Formula & Symmetry & Case & Functional & Remark & Result \\
\hline
cubic CuTi2S4 & - & - & r²SCAN & - & net spin moment 0.1 μB/atom \\
Mg6Ti8N7 & R-3m & - & r²SCAN & - & γ at τ_max 5 %; ideal strength τ_max for (001)[100] shear 2.2 GPa \\
AlBO3 & I-4m2, no. 119 & - & r²SCAN & - & density 3.88 g/cm3; signed distance to the hull of all other phases (positive above) 192 meV/atom; cohesion energy 6.43 eV/atom \\
ordered CoI0.5Br1.5 & P2221, no. 17 & - & r²SCAN+U & - & shear modulus 6 GPa; elastic modulus 14 GPa \\
CrFe3Al8 & P42/mnm & - & r²SCAN & - & shear modulus 108 GPa; elastic modulus 249 GPa \\
BaNi2SiO6 & P21/m, no. 11 & - & r²SCAN+U & - & density 4.77 g/cm3; signed distance to the hull of all other phases (positive above) 74 meV/atom \\
Mn2BeAl & F-43m, no. 216 & - & r²SCAN & - & computed band gap 0.0 eV \\
CrNb6O4 & I4mm, no. 107 & - & r²SCAN & - & average volume per atom 13 Å3/atom \\
WAsO4 & P1, no. 1 & - & r²SCAN+rVV10 & - & net spin moment 0.0 μB/atom \\
InGa3Sb4 & C2 & - & r²SCAN+rVV10 & - & density 5.64 g/cm3; signed distance to the hull of all other phases (positive above) 5 meV/atom; cohesion energy 3.07 eV/atom \\
FeSi2 & P4/mmm & - & r²SCAN & the magnetic order is undecided & largest local moment 0.18 Bohr magnetons; magnetisation μ0M 0.05 T; abs(P(EF)) 73 %; FM stabilisation energy against the most favourable competing order -0.2 meV per magnetic atom \\
Sc4MgMn(110) surface & F-43m, no. 216 & - & r²SCAN & - & surface formation energy 1.2 J/m^2 \\
Sc2RhIr11Sn2B2 & P4/mmm & (001) surface & r²SCAN & - & surface formation energy 1.9 J/m^2 \\
Nb3V2Mn7 & R3m, no. 160 & - & r²SCAN & - & net spin moment 0.0 μB/atom \\
TiNb2S4 & Pnnm, no. 58 & - & GGA-PBEsol & - & net spin moment 0.0 μB/atom \\
FeCo3 & P-6m2, no. 187 & - & r²SCAN & - & net spin moment 2.0 μB/atom \\